Calculated properties

aqueous conversion of [Cd(C6H5O2)(H2O)4]⁺ (distorted octahedral, singlet, ligand bound by 1 phenolic O and 1 phenolic OH, protonated at coordinated phenolic O) to [Cd(C6H5O2)(H2O)3]⁺ (trigonal bipyramidal, singlet, ligand bound by 1 phenolic O and 1 phenolic OH, protonated at coordinated phenolic O), balanced by liquid water; ligand, in any protonation state: catecholate by ωB97M-V/SMD//B3LYP-D4 with no outer waters (remark: not checked against measurements) => standard Gibbs energy change at 25 °C 8.8 kJ/mol
aqueous conversion of [ReO3(C2HO4)(H2O)2] (distorted octahedral, singlet, ligand bound by 1 carboxyl O, protonated at carboxyl O) to [ReO2(C2O4)(OH)(H2O)] (octahedral, singlet, ligand bound by 2 carboxyl O), balanced by liquid water; ligand, in any protonation state: oxalate by PBE0-D3(BJ)/SMD//B3LYP-D4 with no outer waters (remark: not checked against measurements) => standard Gibbs energy change at 25 °C 8.0 kJ/mol
aqueous conversion of [VO(C2HO4)(C2H2O4)(OH)(H2O)2]⁺ (distorted octahedral, singlet, ligand bound by 2 carboxyl O, protonated at carboxyl O ×3) to [VO(C2HO4)(C2H2O4)(OH)(H2O)]⁺ (octahedral, singlet, ligand bound by 3 carboxyl O, protonated at carboxyl O ×3), balanced by liquid water; ligand, in any protonation state: oxalate by PBE0-D3(BJ)/SMD//B3LYP-D4 with no outer waters (remark: not checked against measurements) => standard Gibbs energy change at 25 °C -0.6 kJ/mol
aqueous conversion of [V(C6H5O7)(H2O)3] (octahedral, triplet, ligand bound by 1 alcohol O and 2 carboxyl O, protonated at carboxyl O) to [V(C6H5O7)(H2O)4] (capped trigonal prismatic, triplet, ligand bound by 1 alcohol O and 2 carboxyl O, protonated at carboxyl O), balanced by liquid water; ligand, in any protonation state: citrate by ωB97M-V/SMD//B3LYP-D4 with no outer waters (remark: not checked against measurements) => standard Gibbs energy change at 25 °C 30.7 kJ/mol
aqueous conversion of [Mn(C4H3O6)(H2O)3]⁻ (octahedral, sextet, ligand bound by 1 alcohol O and 2 carboxyl O, protonated at alcohol O) to [Mn(C4H4O6)(OH)(H2O)2]⁻ (octahedral, sextet, ligand bound by 2 alcohol OH and 1 carboxyl O, protonated at coordinated alcohol O ×2), balanced by liquid water; ligand, in any protonation state: L-tartrate by LC-ωPBE-D3(BJ)/SMD//B3LYP-D4 with no outer waters (remark: not checked against measurements) => standard Gibbs energy change at 25 °C 5.9 kJ/mol
aqueous conversion of [WO(C2HO4)(C2O4)2(H2O)]⁻ (pentagonal bipyramidal, singlet, ligand bound by 5 carboxyl O, protonated at carboxyl O) to [WO(C2HO4)(C2O4)2]⁻ (pentagonal bipyramidal, singlet, ligand bound by 6 carboxyl O, protonated at carboxyl O), balanced by liquid water; ligand, in any protonation state: oxalate by ωB97M-V/SMD//B3LYP-D4 with no outer waters (remark: not checked against measurements) => standard Gibbs energy change at 25 °C -3.0 kJ/mol
aqueous conversion of [Ge(C2H5NO2)(OH)(H2O)]⁺ (trigonal pyramidal, singlet, ligand bound by 1 carboxyl O, protonated at amine N) to [Ge(C2H4NO2)(H2O)2]⁺ (seesaw, singlet, ligand bound by 1 amine N and 1 carboxyl O), balanced by liquid water; ligand, in any protonation state: glycinate by LC-ωPBE-D3(BJ)/SMD//B3LYP-D4 with no outer waters (remark: not checked against measurements) => standard Gibbs energy change at 25 °C 6.7 kJ/mol
aqueous conversion of [Bi(C6H4O2)2(H2O)]⁻ (square pyramidal, singlet, ligand bound by 4 phenolic O) to [Bi(C6H4O2)2]⁻ (seesaw, singlet, ligand bound by 4 phenolic O), balanced by liquid water; ligand, in any protonation state: catecholate by ωB97M-V/SMD//B3LYP-D4 with 12 explicit outer waters and a learned potential's vibrations (remark: not checked against measurements; unsure by about 10 kJ/mol) => standard Gibbs energy change at 25 °C 6.0 kJ/mol
aqueous conversion of [Cu(H2O2)(O2)(H2O)4]⁺ (octahedral, triplet, ligand bound by 1 O and 1 OH, protonated at O and coordinated O) to [Cu(H2O2)(O2)(H2O)3]⁺ (octahedral, singlet, ligand bound by 2 O and 1 OH, protonated at O and coordinated O), balanced by liquid water; ligand, in any protonation state: peroxide by LC-ωPBE-D3(BJ)/SMD//B3LYP-D4 with no outer waters (remark: not checked against measurements; a ligand is largely a radical, so the oxidation state is only formal) => standard Gibbs energy change at 25 °C 62.1 kJ/mol
aqueous conversion of [Cr(C2H7NO)(C2H8NO)(OH)(H2O)2]³⁺ (octahedral, quartet, ligand bound by 2 alcohol OH and 1 amine N, protonated at amine N and coordinated alcohol O ×2) to [Cr(C2H7NO)2(H2O)4]³⁺ (octahedral, quartet, ligand bound by 2 amine N, protonated at alcohol O ×2), balanced by liquid water; ligand, in any protonation state: ethanolamine by r²SCAN-D4/SMD//B3LYP-D4 with no outer waters (remark: not checked against measurements) => standard Gibbs energy change at 25 °C 26.3 kJ/mol
aqueous conversion of [Zr(C6H5O7)(OH)2(H2O)2]⁻ (capped trigonal prismatic, singlet, ligand bound by 1 alcohol O and 2 carboxyl O, protonated at carboxyl O) to [Zr(C6H5O7)(OH)2(H2O)]⁻ (octahedral, singlet, ligand bound by 1 alcohol O and 2 carboxyl O, protonated at carboxyl O), balanced by liquid water; ligand, in any protonation state: citrate by ωB97M-V/SMD//B3LYP-D4 with 12 explicit outer waters and a learned potential's vibrations (remark: not checked against measurements; unsure by about 10 kJ/mol) => standard Gibbs energy change at 25 °C 19.0 kJ/mol
aqueous conversion of [MoO3(C6H5O3)(OH)]²⁻ (distorted octahedral, singlet, ligand bound by 1 carbonyl O and 1 phenolic O) to [MoO3(C6H5O3)(OH)(H2O)]²⁻ (octahedral, singlet, ligand bound by 1 phenolic O), balanced by liquid water; ligand, in any protonation state: maltolate by r²SCAN-D4/SMD//B3LYP-D4 with no outer waters (remark: not checked against measurements) => standard Gibbs energy change at 25 °C 17.7 kJ/mol